Computed values

Compound; Space group; System; Method; Remark; Result
amorphous Al₂O₃ with 7.2 OH/nm²; -; "band of the Al-O stretch of OH bonded to Al (mixed with the bend of OH bonded to Al; the 3rd highest in wavenumber of 3 such; one mode per cell), supercell cross-section 1.1 nm²"; r²SCAN+rVV10; "one small patch, and a learned potential made the glass; less sure, as it couples to atoms that were held"; contribution of the assigned motion to the band 25 %
4H-SiC; -; Fe interstitial (Feᵢ), 4H, q = -2; HSE; from a small supercell, whose images affect the defect strongly; "on-site force constant of Fe along the softest direction 22.8 eV/Å²; intermediate principal value of the onsite force-constant tensor Φ_ii of the iron atom 22.8 eV/Å²; on-site force constant of Fe along the stiffest direction 23.5 eV/Å²"
amorphous InGaZnO4 of low density (5.53 g/cm³); -; "In atom (bonded to 4 O and 1 H; to 5 O without the defect; 2.18 Å from the defect) at an O vacancy holding one H (charge -1; as H on metal; the missing O was bonded to 3 In and 1 Zn; nearest metals In at 1.7 Å, Zn at 2.0 Å, In at 2.5 Å, In at 2.7 Å and In at 2.8 Å)"; LAK on r²SCAN geometries; "such values missed their lab check, which had only other elements; a learned potential made the glass; it may ionize in a larger cell; metals trap two of the electrons, and in HSE06 such forms are almost never as stable as charge +1"; indium-115 quadrupolar coupling C_Q -259 MHz
SiI₂CH₃ on Si-terminated C54-TiSi₂(111); -; -; optB88-vdW//rev-vdW-DF2; the same calculation in rev-vdW-DF2 missed its lab check; ΔE_form (ref. CH₄(g), SiH₄(g), HI(g), H₂(g)) -2.37 eV
perovskite polymorph of BaSnO₃; -; film orientation: (111), biaxial strain: -2%, SG: R-3m, axes: pseudocubic, a ≤ b ≤ c; r²SCAN+rVV10; "this method missed its lab check; r2SCAN+rVV10 missed a lab check of how strain shifts anatase's soft mode"; "soft-mode frequency ω_s in the a direction 129 cm^-1; soft-mode frequency ω_s in the b direction 129 cm^-1; soft-mode frequency (E ∥ c) 129 cm^-1; soft-mode fraction of the ionic dielectric constant along a 0.14; b-axis soft-mode contribution normalized to the b-axis ionic dielectric constant 0.14; fractional soft-mode contribution to ε_ion along c 0.14"
HfZrO4; Pc; vacancy of Hf next to a vacancy of O, polar orthorhombic phase, Hf and Zr in alternate (001) planes, charge -3, spin 1/2, on the O site with 2 Hf and 1 Zr at a mean 2.11 Å, about C1 symmetry; r²SCAN on HSE06 geometries; -; "total net spin on hafnium atoms 0.22 electrons; total net spin on oxygen atoms 0.34 electrons; total net spin on zirconium atoms 0.44 electrons"
In-Ga-Zn oxide (amorphous, 3:1:2 metal atomic ratio); -; "In atom (neighbours O at 2.09, 2.12, 2.19, 2.19, 2.25 and 2.29 Å; nearest metal Ga at 2.77 Å; 2.64 Å from the defect) at interstitial H (charge 0; as H on metal; nearest metals Zn at 1.7 Å, In at 2.6 Å, In at 2.7 Å, Zn at 3.0 Å and Ga at 3.0 Å)"; HSE06 on r²SCAN geometries; "a learned potential made the glass; the structure isn't a minimum in HSE06; this method's Ga and In couplings were 30 to 70% too small in two measured radicals; the isotropic part lacks core polarization; this form is never the stable one in HSE06"; "¹¹⁵In Fermi contact hyperfine coupling -81.6 MHz; ¹¹⁵In hyperfine coupling tensor principal component (smallest in magnitude) -79.6 MHz; ¹¹⁵In A-tensor principal value (middle by absolute value) -80.6 MHz; ¹¹⁵In hyperfine interaction along the principal axis of strongest coupling -84.7 MHz"
W(110) with a terrace O coverage of 8.0 nm⁻²; -; etch step *WO2 + *O → WO3(g) (the W is an adatom, and takes O from the terrace), 1.13 nm^2 surface supercell; transition-state theory on r²SCAN+rVV10; "not checked against measurements; a higher saddle may lie on the way; the products lie above the transition state"; "log10 of the rate constant of the barrier-crossing step at 25 °C, with k in s⁻¹ -0.4; log10 of the rate constant of the barrier-crossing step at 250 °C, with k in s⁻¹ 5.5; log10 of the rate constant of the barrier-crossing step at 600 °C, with k in s⁻¹ 8.6"
methylated a-SiO₂ representing SiOCH, with surface densities of 2.8 nm⁻² for Si-CH₃ and 1.4 nm⁻² for OH; -; reaction RuCpEt(CO)2 → Ru(C5H5)Et(CO)* + CO (RuCpEt(CO)2 = dicarbonyl(cyclopentadienyl)(ethyl)ruthenium), simulation cell cross-section 1.45 nm²; r²SCAN+rVV10; "not checked against measurements; one patch of a glass that a learned potential made; the slab may have a lower form"; "energy change of reaction from isolated reactants to adsorbed products 1.26 eV; reaction energy between isolated reactants and isolated products 1.57 eV; product desorption energy 0.31 eV"
polar orthorhombic ZrO₂ (space group 29) with a cation-site Ce fraction of 6.25%; -; -1% biaxially strained (111) film, disorder represented by a single Zr₃₀Ce₂O₆₄ SQS, concerted polarization flip along the tetragonal pathway; GGA-PBEsol; "the same calculation in r2SCAN+rVV10 missed its lab check; real films switch at far lower fields"; "intrinsic E_c from the steepest slope of the path (forward) 7.6 MV/cm; intrinsic coercive field from the maximum slope of the switching path, backward 8.0 MV/cm"
clean Al(111); -; "surface Al atom (bonded to 9 Al, and to Si of the adsorbate; 0.2 Å above the adsorbate-free surface's top heavy atom) beside intact adsorbed SiH2Cl2, at a coverage of 0.91/nm²"; r²SCAN ΔSCF on r²SCAN+rVV10 geometries; "its lab check passed, but had no case like this; partly dissociated, with a bond stretched by over 18%; at best metastable, as a reacted form is lower"; "binding energy E_b of the aluminum 2p3/2 level with respect to the Fermi energy after calibration to one experimental line 72.58 eV; E_B(Al 2p3/2) − E_B(substrate Al 2p3/2) -0.07 eV; Al 2p3/2 CLS in the initial-state approximation, relative to the substrate peak -0.07 eV; final-state term of ΔE_B(Al 2p3/2) relative to the substrate peak 0.00 eV"
ZrO₂; No. 29; substitutional F on the O site (F_O), substitutional site 4a, first coordination shell 3 × Zr and 1 × O, average site-to-neighbour distance 2.23 Å; HSE; -; "closest fluorine–zirconium distance, charge state +1 2.16 angstrom; F off-site displacement, q = +1 0.05 angstrom; closest fluorine–zirconium distance, charge state 0 2.21 angstrom; F off-site displacement, q = 0 0.04 angstrom"
CNH₂(ads) → NH₂(ads) + C(ads) on Si-terminated CoSi₂(111); -; -; rev-vdW-DF2; this method missed its lab check; transition-state energy relative to the adsorbed reactant 1.58 eV
yttrium replacing hafnium paired with a vacancy of oxygen at the 180-degree domain wall on (010) in polar orthorhombic (Pca21) HfO₂; -; Pbca-like wall with tetragonal mode reversed and polar layers in registry, q = +1, defect pair at (0, 0, 0) and (-0.25, -0.25, -0.25) in the nonpolar parent cell, 3-fold coordinated O site, one pair per 53 Å² of wall; r²SCAN+rVV10; "not checked against measurements; uncorrected for its images' field, which can attract the wall"; "defect–domain-wall binding energy (positive = attractive) -0.013 eV; magnitude of the defect energy difference between the two domains 0.680 eV"
reaction MoOCl4(g) + 11/4 SiH3CH3(g) → MoSi2(s) + 3/4 SiCl4(g) + CO(g) + 17/4 H2(g) + 7/4 CH4(g) + HCl(g); -; -; optB88-vdW//rev-vdW-DF2; this method missed its lab check, putting depositions too far uphill; "electronic reaction energy ΔE_r -0.70 eV; ΔG_rxn (200 °C, each gas at 1 bar) -3.59 eV; ΔG_rxn (300 °C, each gas at 1 bar) -4.12 eV; ΔG_rxn (400 °C, each gas at 1 bar) -4.66 eV"
bare Ru(0001); -; "reaction BuPO3H2 → O2P(OH)Bu* + H* (by O-H scission; BuPO3H2 = butylphosphonic acid), 1.01 nm² cell, gas at 10 Pa"; transition-state theory on optB88-vdW//r²SCAN+rVV10; r2SCAN+rVV10 missed its lab check on sticking probabilities; "Arrhenius activation energy of the reaction from the adsorbed state at 250 °C 0.20 eV; log10[k(250 °C)/s⁻¹] for the adsorbed precursor state reacting 10.6; lg(k_rev/s⁻¹), T = 250 °C 1.2; log10 of the reactive uptake coefficient at 250 °C 0.0"
β-Si₃N₄; No. 176; substitutional Tc on the Si site (Tc_Si), charge-state-specific ground-state geometry; DD-r²SCAN; not checked against measurements; relaxation volume in charge state 0 7.6 Å³
the reaction Ti(CH3CH(CH3)O)(NH)* + H* → Ti(NH)* + CH3CH(CH3)OH* on N/Ti-terminated TiN(100); -; -; rev-vdW-DF2; this method puts whole depositions too far uphill; reaction energy at infinite separation of the adsorbed species 1.83 eV
hydroxylated monoclinic HfO₂(-111) (2.3 terminal OH nm⁻², 2.3 bridging OH nm⁻²); -; 1.31 nm^2 surface supercell; r²SCAN+rVV10; -; "valence band edge of the slab, referenced to the vacuum level -7.01 eV; CBM of the slab vs. vacuum -2.14 eV"
SiN:H (amorphous, H content 20 at.%, model Si₄₄N₆₂H₂₆); -; reaction Si-N + H2 → Si-H + H-N of one molecule with one Si-N bond, one scissile bond of 1.75 Å selected for a low-lying transition state, with 4 N around the target Si and 3 Si around the leaving N, whose other bonds are at 116° and 133° to it; r²SCAN+rVV10; "the glass is a bond-switching model; the attacked bond doesn't fully break"; zero-point energy correction to the reaction energy (relative to the free gas and the empty glass) 0.30 eV
the gas-phase ion-pair formation e⁻ + ZnEt(OMe) → ZnEt⁺ + OCH3⁻ + e⁻; -; -; B2GP-PLYP-D3(BJ)//ωB97X-D3(BJ); not checked against measurements; thermochemical threshold E_th(0 K) 9.10 eV
amorphous In-Ga-Zn oxide (In:Ga:Zn = 1:3:6); -; "O atom (bonded to 2 Ga and 1 Zn; 3.51 Å from the defect) at interstitial H (charge +1; as a hydroxyl; nearest metals Zn at 2.4 Å, Zn at 2.5 Å, Zn at 2.5 Å, Zn at 2.6 Å and Ga at 2.8 Å)"; r²SCAN; "not checked against measurements; a learned potential made the glass; without the cell's charged background, about 0.2 eV higher per unit of positive charge; with the core hole its sign may differ"; "O 1s binding energy shift without final-state effects, relative to the O average in the defect-free film -0.26 eV; initial-state chemical shift of the O 1s XPS binding energy from the same atom's defect-free value -0.02 eV"
reaction NiCl(NH₂)(g) + e⁻ → Ni(NH₂)⁻(g) + Cl(g); -; -; r²SCAN-D4//ωB97X-D3(BJ); "not checked against measurements; a ground state's spin is unsure"; thermochemical threshold E_th(0 K) 3.60 eV
reaction Mo(N(CH3)2)4* → Mo(N(CH3)2)3* + N(CH3)2* on Mo(111); -; -; optB88-vdW//rev-vdW-DF2; the same calculation in rev-vdW-DF2 missed its lab check; "transition-state energy relative to the adsorbed reactant 0.00 eV; apparent activation barrier, referenced to the gas-phase reactant -3.58 eV"
(-111) surface of β-ZrF₄; -; reaction Zr* + 4 F* + 3 SiCl4(g) → Zr vacancy + ZrFCl3(g) + 3 SiFCl3(g) at a top Zr atom (originally bonded to 6 F), 1.80 nm^2 surface supercell; r²SCAN+rVV10; this method missed its lab check on which materials etch; overall reaction energy per atom removed 1.71 eV
gas-phase dissociation AlBr3(SMe2)⁺ → AlBr3 + Me2S⁺; -; -; ωB97M-V//ωB97X-D3(BJ); not checked against measurements; ΔE of dissociation at 0 K 0.42 eV
wurtzite-type AlN with calcium substituted on 16.7% and titanium on 16.7% of the cation sites; -; zero pressure, one Al₃₂Ca₈Ti₈N₄₈ SQS; r²SCAN; the same calculation in HSE06 missed its lab check; calculated band gap (counting any defect levels) 1.62 eV
Ru single atom + 2 V_Se2 (adjacent columns) in free-standing 1H-WSe₂ monolayer; -; at its adsorption site; r²SCAN+rVV10; this method missed its lab check; normal distance to the central plane of the 2D layer 1.62 angstrom
TaN; No. 187; unsupported (10-10) film with a thickness of 1.78 nm, made, asymmetric slab of 14 atomic layers, Ta-terminated top surface; r²SCAN; not checked against measurements; "per-atom excess energy E_exc vs. bulk (0 K) 0.231 eV per atom; excess energy per unit nominal surface area at 0 K 3.05 J m⁻²"
Cu3Sn; P63/mmc; -; r²SCAN + Boltzmann transport; this method missed its lab check; "a-axis electron mean free path at 295 K, ρλ/ρ_ph 13.1 nm; EMFP at 295 K, ∥ c (ρλ product / phonon-limited resistivity) 15.5 nm; a-axis electron mean free path at 295 K (current-weighted average) 13.7 nm; λ_e along c (current-weighted, T = 295 K) 16.5 nm"
gas-phase dissociative electron attachment e⁻ + ZrCpBr2 → ZrBr2⁻ + Cp; -; -; PBE0-D3(BJ)//ωB97X-D3(BJ); "not checked against measurements; a ground state's spin is unsure"; thermochemical threshold E_th(0 K) 3.39 eV
gas-phase reaction SiH2I2 → SiHI + HI; -; -; transition-state theory on ωB97M-V; "not checked against measurements; the saddle lies below the separated products"; "common logarithm of the unimolecular rate coefficient in the high-pressure limit (s⁻¹), 200 °C -12.8; common logarithm of the unimolecular rate coefficient in the high-pressure limit (s⁻¹), 300 °C -8.1; common logarithm of the unimolecular rate coefficient in the high-pressure limit (s⁻¹), 400 °C -4.8"